{"compound": "Ni3O(OH)4", "space_group": "P-3m1", "method": "r2SCAN+U+rVV10", "distance to the next valence band of its spin [eV]": 0.00}
{"compound": "Ca1 F9 Pd3", "space_group": "Cc", "method": "r²SCAN", "distance to the next valence band of its spin [eV]": 0.06}
{"compound": "SrRh4Sb2", "space_group": "P42/mnm", "method": "r²SCAN", "interband ε2 (0.5 eV)": 42, "interband ε2 (0.75 eV)": 31, "interband ε2 (1 eV)": 35, "interband ε2 (1.25 eV)": 34, "interband ε2 (1.5 eV)": 30, "interband ε2 (2 eV)": 23}
{"compound": "Na3 Pu3 Se8 Sn1", "space_group": "R3̄m", "method": "r2SCAN+rVV10", "magnetisation [T]": 0.42, "spin polarisation at Fermi level [%]": 84}
{"compound": "Ag4 Ca1 La3", "space_group": "P4/mmm", "method": "r²SCAN", "elastic constant (C11) [GPa]": 79.3, "elastic constant (C12) [GPa]": 34.4, "elastic constant (C13) [GPa]": 40.7, "elastic constant (C33) [GPa]": 73.5, "elastic constant (C44) [GPa]": 21.8, "elastic constant (C66) [GPa]": 13.7}
{"compound": "ScAuZn", "space_group": "P-6m2", "method": "r²SCAN", "plasma frequency [eV]": 4.67, "rms Fermi velocity [×10⁵ m/s]": 5.65, "resistivity times mean free path [×10⁻¹⁶ Ω m²]": 13.4, "lowest plasma frequency [eV]": 4.24, "highest plasma frequency [eV]": 5.43, "resistivity times mean free path along best axis [×10⁻¹⁶ Ω m²]": 9.43}
{"compound": "Rh4Zn3In", "space_group": "R-3m", "method": "r²SCAN", "bulk modulus [GPa]": 187}
{"compound": "Co6 Cu1 Pt12", "space_group": "R3̄", "method": "r²SCAN", "resistivity times mean free path along worst axis [×10⁻¹⁶ Ω m²]": 15.8, "spin polarisation of current [%]": 61}
{"compound": "Ag1 Pd12 Pt3", "space_group": "P4/mmm", "method": "r²SCAN", "states at the Fermi level per eV per atom of its element (Pd 4d)": 1.27, "states at the Fermi level per eV per atom of its element (Pt 5d)": 1.50, "states at the Fermi level per eV per atom of its element (Ag 4d)": 0.13}
{"compound": "Au6 Ca1 Mg5", "space_group": "P2/m", "method": "r²SCAN", "energy of formation [eV/atom]": -0.62}
{"compound": "At2 Cl1 Zr1", "space_group": "Cmcm", "method": "r2SCAN+rVV10", "field gradient Vzz (Cl) [×10²¹ V/m²]": -3.57, "field gradient's asymmetry (Cl)": 0.24, "quadrupole coupling size (Cl) [MHz]": 7.06, "highest NQR line (Cl) [MHz]": 3.57}
{"compound": "Mn2 Te4 V1", "space_group": "C2/m", "method": "r²SCAN", "net moment [μB/atom]": 1.57}
{"compound": "Sb1 Th1", "space_group": "Fm3̄m", "method": "r2SCAN+rVV10", "mean Bader basin volume (Th) [Å³]": 25.6, "mean Bader basin volume (Sb) [Å³]": 38.4}
{"compound": "MgIn2Bi", "space_group": "P4/mmm", "method": "r2SCAN+rVV10", "states at the Fermi level per eV per atom of its element (In 5s)": 0.11, "states at the Fermi level per eV per atom of its element (In 5p)": 0.30, "states at the Fermi level per eV per atom of its element (Bi 6s)": 0.037, "states at the Fermi level per eV per atom of its element (Bi 6p)": 0.37}
{"compound": "Ni2Co(PO4)2", "space_group": "P21", "method": "r2SCAN+U", "net moment [μB/atom]": 0.00}
{"compound": "La2Pt3SnSi4", "space_group": "P-4m2", "method": "r²SCAN", "electrons per atom (filled shells, Sn 5s)": 1.2, "band centre from the Fermi level (filled shells, Sn 5s) [eV]": -8.44, "electrons per atom (filled shells, Sn 5p)": 2.5, "band centre from the Fermi level (filled shells, Sn 5p) [eV]": -4.72, "electrons per atom (filled shells, Si 3p)": 2.7, "band centre from the Fermi level (filled shells, Si 3p) [eV]": -3.97}